Simulation summary

[VASP (PBE)] Ge impurity in strained Si(001) under I (ε = −1%, Δμ_I = −0.5 eV): surface free energy γ_s = 0.873 J m⁻², averaged surface stress = -0.548 N/m, margin to a phase boundary = 0.27 eV, ΔE_seg = -0.0428 eV